Simulation summary

Crystal, Symmetry, System, Theory, Remark, Result
monoclinic HfO₂, -, "vacancy–sulfur complex (Vac_{O}–S_{O}), on the O site with 3 Hf neighbours at a mean 2.08 Å and the O site with 3 Hf neighbours at a mean 2.08 Å, net spin 0 μB at charge 0 and 1 μB at charge -1, in a metastable form at charge 0", r2SCAN, one charge is never the lowest (negative U); from an extrapolated curve; such values missed their lab check, "relaxation energy (charge -1, from the geometry of charge 0) 0.68 eV; Huang Rhys factor (charge -1, from the geometry of charge 0) 21"
α-Al₂O₃, R3̄c, "hydrogen–fluorine complex (Hᵢ–F_{O}), net spin 1 μB at charge +1 and 0 μB at charge 0", DD-r2SCAN, one charge is never the lowest (negative U); such values missed their lab check, "relaxation energy (charge +1, from the geometry of charge 0) 3.26 eV; relaxation energy (charge 0, from the geometry of charge +1) 2.87 eV"